We ran TASK on Ga on Hf's site near the interface of amorphous HfO2 on amorphous InGaZn4O7 (2.1 Å into the amorphous HfO2 from interface 2, at a site bonded to 8 O) (remark: one site in one model; a metastable level in HSE06; involves a charge at which the stack's own anions bond to each other; the same calculation in HSE06 missed its lab check) and found that its defect level (+1/0) above E_V of a-InGaZn₄O₇ is 1.25 eV.
We ran TASK on N_i near the a-Al₂O₃/a-InGaZn₄O₇ interface (1.7 Å into the amorphous InGaZn4O7 from interface 1, bonded to 1 Al + 2 O at charge +3, bonded to 1 O + 3 Zn at charge -1) (remark: one site in one model; the glass itself may hold the carrier; the same calculation in HSE06 missed its lab check) and found that its defect level (0/-1) above E_V of a-InGaZn₄O₇ is 2.03 eV.